DFT results

Compound & Space group & Theory & Average electron effective mass [m₀] \\
\hline
monoclinic C$_4$H$_{11}$NO$_3$S & P2$_1$/c & r²SCAN+rVV10 & 1.90 \\